Calculated properties

amorphous indium zinc oxide with an atomic In:Zn ratio of 5:1, O atom (neighbours Zn at 1.92 Å (which has 4 O), In at 2.04 Å (4 O), In at 2.04 Å (5 O); 2.53 Å from the defect) at interstitial H (charge -1; as H on metal; nearest metals In at 1.9 Å, In at 2.0 Å, In at 2.9 Å, Zn at 3.1 Å and Zn at 3.4 Å) by HSE06 ΔSCF on r²SCAN geometries (remark: not checked against measurements; a learned potential made the glass; usually not the lowest form at this charge; without the cell's charged background, about 0.2 eV higher per unit of positive charge) → core-level O 1s binding-energy shift (relative to its element's mean in the defect-free film) -0.53 eV
a-In–Ga–Zn–O with cation ratio In:Ga:Zn = 1:2:1, O atom (neighbours In at 2.12 Å (which has 5 O), In at 2.18 Å (5 O), In at 2.19 Å (5 O), In at 2.23 Å (6 O); 2.71 Å from the defect) at an O vacancy (charge +2; the missing O was bonded to 2 In, 1 Ga and 1 Zn; nearest metals In at 2.3 Å, In at 2.5 Å, Ga at 2.5 Å, Zn at 2.5 Å and In at 3.3 Å) by r²SCAN ΔSCF (remark: not checked against measurements; a learned potential made the glass; without the cell's charged background, about 0.2 eV higher per unit of positive charge) → core-level O 1s binding-energy shift (relative to its element's mean in the defect-free film) 0.27 eV
Ga₂O₃ in the amorphous phase, O atom (neighbours Ga at 1.83 Å (which has 4 O), Ga at 1.89 Å (5 O), Ga at 2.01 Å (6 O)), undefected host, quenched structure no. 6 by LAK ΔSCF on r²SCAN geometries (remark: not checked against measurements; a learned potential made the glass) → core-level O 1s binding-energy shift (relative to its element's mean in the defect-free film) -0.04 eV
a-In–Ga–Zn–O with cation ratio In:Ga:Zn = 4:1:1, O atom (of a hydroxyl; neighbours Zn at 2.12 Å (which has 5 O), In at 2.18 Å (5 O), In at 2.34 Å (6 O); H at 0.987 Å; 0.99 Å from the defect) at interstitial H (charge +1; as a hydroxyl; nearest metals In at 2.5 Å, Zn at 2.5 Å, In at 2.6 Å, In at 2.8 Å and In at 3.0 Å) by r²SCAN ΔSCF (remark: a learned potential made the glass; without the cell's charged background, about 0.2 eV higher per unit of positive charge) → core-level O 1s binding-energy shift (relative to its element's mean in the defect-free film) 1.92 eV
wurtzite BeO (space group P63mc), B on Be's site, charge -1, atom: O with 1 B at 1.53 Å and 3 Be at 1.62 to 1.81 Å, 1.5 Å from the defect by r²SCAN ΔSCF (remark: such values missed their lab check) → core-level O 1s binding-energy shift (relative to the perfect crystal) -0.61 eV, initial-state part of the O 1s shift (relative to the perfect crystal) -0.27 eV, final-state (screening) part of the O 1s shift (relative to the perfect crystal) -0.34 eV
Si₄O₅N₂/Si(001), O atom (bonded to 3 Si at 1.73 to 1.80 Å; 0.2 Å from the defect's centre; 2.0 Å into the amorphous Si4O5N2 from the interface) at an N vacancy (charge +1; 1.9 Å into the amorphous Si4O5N2 from the interface) in a stack by r²SCAN ΔSCF on HSE06 geometries (remark: atoms' shifts narrowly missed their lab check; one small model of the interface; atoms move off their sites) → core-level O 1s binding-energy shift (relative to the same atom without the defect) 1.95 eV
layer of (001)-oriented m-HfO₂ with an amorphous SiO₂ underlayer, O atom (bonded to 4 Hf at 2.06 to 2.26 Å; 2.6 Å from the defect's centre; 2.4 Å into the monoclinic HfO2 from the interface) at an O vacancy (charge -2; 3.5 Å into the monoclinic HfO2 from the interface) in a stack by r²SCAN ΔSCF on HSE06 geometries (remark: atoms' shifts narrowly missed their lab check; one small model of the interface) → core-level O 1s binding-energy shift (relative to the same atom without the defect) -0.34 eV
amorphous HfO₂/amorphous In₂O₃ heterostructure, O atom (bonded to 1 H at 1.05 Å, 2 Hf at 2.15 Å and 1 In at 2.26 Å; bonded to the added H; 1.7 Å into the amorphous HfO2 from the interface) at Al on In's site with added H (charge +1; 1.0 Å into the amorphous HfO2 from the interface) in a stack by r²SCAN ΔSCF on HSE06 geometries (remark: atoms' shifts narrowly missed their lab check; one small model of the interface; includes this model's interface dipole) → core-level O 1s binding-energy shift (relative to the mean line inside the amorphous In2O3 without the defect) 1.16 eV
hydroxyl-terminated hexagonal La₂O₃(0001) with a surface OH density of 10.0 nm⁻², surface O atom (bonded to H and La, and to Ta of the adsorbate; donating an H bond to O; 0.3 Å above the adsorbate-free surface's top heavy atom) beside the adsorbed product of the step O-Ta(NMe2)4* + H2O → O-Ta(NMe2)3(OH)* + HNMe2 (earlier: Ta(NMe2)5 binds at O-H and loses NMe2 as HNMe2), adsorption density 0.83 nm⁻² by PBEsol ΔSCF on r²SCAN+rVV10 geometries (remark: its lab check passed, but had no case like this; one of several forms of this termination; the surface is metastable, as it has a lower form; the substrate's O line converged slowly; the product may have lower forms; a little less sure, as it converged slowly) → core-level O 1s binding-energy shift (relative to the substrate's own line) 1.97 eV
amorphous indium gallium oxide with an atomic In:Ga ratio of 1:1, O atom (neighbours Ga at 1.85 Å (which has 5 O), Ga at 2.02 Å (5 O), In at 2.19 Å (6 O), In at 2.31 Å (6 O)), undefected host, quenched structure no. 8 by r²SCAN ΔSCF (remark: not checked against measurements; a learned potential made the glass) → core-level O 1s binding-energy shift (relative to its element's mean in the defect-free film) -0.01 eV
a-In–Ga–Zn–O with cation ratio In:Ga:Zn = 2:1:1, O atom (of those within 4 Å) whose 1s level changes most at an O vacancy holding one H (charge +1) by r²SCAN ΔSCF (remark: not checked against measurements; a learned potential made the glass; without the cell's charged background, about 0.2 eV higher per unit of positive charge; some sites include a lasting rearrangement of the glass) → core-level O 1s binding-energy shift (relative to its element's mean in the defect-free film, mean over 24 sites) 0.26 eV, core-level O 1s binding-energy shift (relative to its element's mean in the defect-free film, lowest of 24 sites) -0.53 eV, core-level O 1s binding-energy shift (relative to its element's mean in the defect-free film, highest of 24 sites) 0.87 eV, core-level O 1s binding-energy shift (relative to its element's mean in the defect-free film, mean over the 5 sites where it's bonded to 3 In and 1 Ga) 0.47 eV
HfO2/SiO2 on Si(001), O atom (bonded to 3 Hf at 1.98 to 2.16 Å; 1.6 Å from the defect's centre; 0.9 Å into the amorphous HfO2 from the SiO2/HfO2 interface nearest the channel's upper face) at an O vacancy (charge 0; 1.6 Å into the amorphous HfO2 from the SiO2/HfO2 interface nearest the channel's upper face) in a stack by r²SCAN ΔSCF on HSE06 geometries (remark: atoms' shifts narrowly missed their lab check; one small model of the interface; atoms move off their sites; the defect has rebonded away from its first site; without the defect, a final state kept from drawing electrons into an empty level) → core-level O 1s binding-energy shift (relative to the same atom without the defect) -0.69 eV
amorphous Ga-Zn oxide (Ga:Zn = 2:1), O atom (of a hydroxyl; neighbours Ga at 1.89 Å (which has 4 O), Ga at 2.14 Å (5 O); H at 0.979 Å; 0.98 Å from the defect) at interstitial H (charge +1; as a hydroxyl; nearest metals Ga at 2.3 Å, Ga at 2.6 Å, Ga at 2.7 Å, Ga at 3.1 Å and Ga at 3.3 Å) by LAK ΔSCF on r²SCAN geometries (remark: a learned potential made the glass; includes a lasting rearrangement of the glass; without the cell's charged background, about 0.2 eV higher per unit of positive charge) → core-level O 1s binding-energy shift (relative to its element's mean in the defect-free film) 1.35 eV
monoclinic HfO2 (space group P21/c), Mg on Hf's site next to interstitial Cu, charge -1, atom: O with 2 Hf at 2.02 to 2.11 Å, 1 Mg at 2.10 Å and 1 Cu at 2.16 Å, 2.1 Å from the defect by PBEsol ΔSCF on r²SCAN geometries (remark: such values missed their lab check) → core-level O 1s binding-energy shift (relative to the same site in the perfect crystal) -0.45 eV, core-level O 1s binding-energy shift (relative to the mean over O's sites in the perfect crystal) -0.69 eV
a-In–Ga–Zn–O with cation ratio In:Ga:Zn = 3:1:2, O atom (of a hydroxyl; neighbours In at 2.25 Å (which has 5 O), In at 2.27 Å (5 O), In at 2.51 Å (7 O); H at 0.979 Å; 0.98 Å from the defect) at interstitial H (charge +1; as a hydroxyl; nearest metals Zn at 2.5 Å, In at 2.5 Å, In at 2.8 Å, In at 2.9 Å and Ga at 2.9 Å) by HSE06 ΔSCF on r²SCAN geometries (remark: a learned potential made the glass; without the cell's charged background, about 0.2 eV higher per unit of positive charge) → core-level O 1s binding-energy shift (relative to its element's mean in the defect-free film) 1.50 eV
heterostructure of SiO₂ on 4H-SiC with (11-20) substrate orientation, O atom (bonded to 3 Si at 1.79 to 1.84 Å; 0.3 Å from the defect's centre; 1.0 Å into the 4H-SiC from the interface) at a C vacancy (charge +2; 0.8 Å into the 4H-SiC from the interface) in a stack by PBEsol ΔSCF on HSE06 geometries (remark: atoms' shifts narrowly missed their lab check; one small model of the interface; atoms move off their sites) → core-level O 1s binding-energy shift (relative to the same atom without the defect) 2.44 eV, initial-state part of the O 1s shift (relative to the same atom without the defect) 2.66 eV, final-state (screening) part of the O 1s shift (relative to the same atom without the defect) -0.22 eV
amorphous HfO₂/amorphous In₃GaZn₂O₈ heterostructure, O atom (bonded to 1 O at 1.46 Å and 2 Hf at 2.19 to 2.32 Å; 2.7 Å from the defect's centre; 3.9 Å into the amorphous HfO2 from the interface) at interstitial O (charge 0; 2.8 Å into the amorphous HfO2 from the interface) in a stack by r²SCAN ΔSCF on HSE06 geometries (remark: atoms' shifts narrowly missed their lab check; one small model of the interface; includes a wider rearrangement of the stack; atoms move off their sites; a final state kept from drawing electrons into an empty level) → core-level O 1s binding-energy shift (relative to the same atom without the defect) 2.07 eV
amorphous Al₂O₃/amorphous In₃GaZn₂O₈ heterostructure, O atom (bonded to 1 H at 0.98 Å, 1 Zn at 1.97 Å, 1 Ga at 1.98 Å and 1 In at 2.45 Å; bonded to the added H; 1.6 Å into the amorphous In3GaZn2O8 from the interface) at an In vacancy with added 2 H (charge +1; 1.5 Å into the amorphous In3GaZn2O8 from the interface) in a stack by HSE06 ΔSCF (remark: atoms' shifts narrowly missed their lab check; one small model of the interface; includes a wider rearrangement of the stack) → core-level O 1s binding-energy shift (relative to the same atom without the defect) 2.38 eV
amorphous indium zinc oxide with an atomic In:Zn ratio of 1:2, O atom (of a hydroxyl; neighbours Zn at 2.09 Å (which has 5 O), In at 2.15 Å (5 O), In at 2.16 Å (5 O); H at 0.995 Å; 0.99 Å from the defect) at interstitial H (charge -1; as a hydroxyl; nearest metals Zn at 2.2 Å, Zn at 2.5 Å, Zn at 2.6 Å, In at 2.8 Å and In at 2.9 Å) by LAK ΔSCF on r²SCAN geometries (remark: a learned potential made the glass; it may ionize in a larger cell; metals trap two of the electrons, and in HSE06 such forms are almost never as stable as charge +1; without the cell's charged background, about 0.2 eV higher per unit of positive charge) → core-level O 1s binding-energy shift (relative to its element's mean in the defect-free film) 1.11 eV
SiO₂ on the Si₃N₄ substrate, O atom (bonded to 3 Si at 1.74 to 1.96 Å; 4.2 Å from the defect's centre; 1.8 Å into the amorphous SiO2 from the interface) at an O vacancy (charge +2; 5.1 Å into the amorphous SiO2 from the interface) in a stack by r²SCAN ΔSCF on HSE06 geometries (remark: atoms' shifts narrowly missed their lab check; one small model of the interface) → core-level O 1s binding-energy shift (relative to the mean line inside the amorphous SiO2 without the defect) 2.73 eV
SiO₂/Si(110), O atom (bonded to 2 Si at 1.61 to 1.63 Å with an angle of 150°; 2.5 Å from the defect's centre; 0.2 Å into the amorphous SiO2 from the interface) at interstitial H (charge +1; 1.3 Å into the Si from the interface) in a stack by PBEsol ΔSCF on HSE06 geometries (remark: atoms' shifts narrowly missed their lab check; one small model of the interface) → core-level O 1s binding-energy shift (relative to the same atom without the defect) 0.86 eV, initial-state part of the O 1s shift (relative to the same atom without the defect) 0.87 eV, final-state (screening) part of the O 1s shift (relative to the same atom without the defect) -0.01 eV
amorphous HfO₂/amorphous InGaZn₄O₇ heterostructure, O atom (bonded to 1 Zn at 1.93 Å and 2 Hf at 2.00 to 2.16 Å; 3.5 Å from the defect's centre; 1.2 Å into the amorphous HfO2 from the interface) at an O vacancy (charge +2; 2.0 Å into the amorphous InGaZn4O7 from the interface) in a stack by HSE06 ΔSCF (remark: atoms' shifts narrowly missed their lab check; one small model of the interface; includes a wider rearrangement of the stack; atoms move off their sites) → core-level O 1s binding-energy shift (relative to the same atom without the defect) 1.26 eV
non-crystalline SiO₂ on top of a single MoS₂ monolayer, O atom (bonded to 2 Si at 1.62 Å with an angle of 129°; 5.3 Å from the defect's centre; 6.3 Å into the amorphous SiO2 from the interface) at an O vacancy (charge 0; 2.7 Å into the amorphous SiO2 from the interface) in a stack by HSE06 ΔSCF on HSE06+D3(BJ) geometries (remark: atoms' shifts narrowly missed their lab check; one small model of the interface) → core-level O 1s binding-energy shift (relative to the same atom without the defect) 0.01 eV
hydroxylated anatase TiO₂(001) slab with 4.7 terminally bound OH per nm² of surface, O atom (in C6H18N3O3Ti; bonded to O and C, and to Ti of the surface) of the adsorbed product of the step O-Ti(NMe2)3* + O3 → O-Ti(NMe2)2(NMeCH2-OOOH)* (earlier: Ti(NMe2)4 binds at O-H and loses NMe2 as HNMe2), adsorption density 0.78 nm⁻² by PBEsol ΔSCF on r²SCAN+rVV10 geometries (remark: not checked against measurements; the real surface's full reconstruction is left out; the product may have lower forms; less sure, as electrons probably drifted into a level that the hole pulls down) → core-level O 1s binding-energy shift (relative to O bonded to O in gaseous O3) -3.11 eV